crystal	space group	system	theory	remark	result	lab value
Nb	Im-3m	-	r2SCAN	-	B0 174 GPa	bulk modulus 170.2 GPa (bcc)
VSn3S7Se	P3m1	-	HSE06	-	net magnetization 0.08 μB/atom	-
niobium tungsten sulfide NbW3S8	P6_3/mmc	-	PBE+D3(BJ)	-	ΔEf -1.01 eV/atom	-
Ca2Sb2Te5	P-3m1	-	PBE+D3(BJ)	-	computed min. direct gap 0.409 eV	-
lead titanium oxide PbTiO3	Amm2	(100) in-plane biaxial strain of -3%	PBE0	-	computed min. direct gap 4.070 eV	-
tantalum niobium carbide Ta3Nb3C4	P3m1	-	r2SCAN	doubtful: the average over energy may be far from the value at the Fermi level itself, and can even change the other way	density of electronic states g(E) within roughly 0.2 eV on either side of the Fermi level 0.583 states/eV per atom	-
RbKTa2O6	Amm2	-	r2SCAN	-	computed min. direct gap 2.588 eV	-
GeBi2Se2Te2	Imm2	-	LDA	doubtful: it includes the strain energy of another functional's geometry	ΔEf -0.09 eV/atom	-
TaWSe2Te2	P-6m2	at a pressure of 2 GPa	PBE	-	density of electronic states g(E) within roughly 0.2 eV on either side of the Fermi level 0.526 states/eV per atom	-
Zn4SSe2Te	P3m1	(0001) in-plane biaxial strain of +0.8%	revPBE	-	direction-averaged hole mass mh (harmonic mean) 0.289 mₑ	-
ThHg2	P63/mmc	-2.4% biaxial strain in the (10-10) plane	MACE-MPA-0 (machine-learned potential)	-	lowest zone-center optical phonon frequency (negative if imaginary) 43.35 cm-1	-
LiGaAsCl	I2_12_12_1	-	PBE	doubtful	lowest zone-center optical phonon frequency (negative if imaginary) 61.75 cm-1	-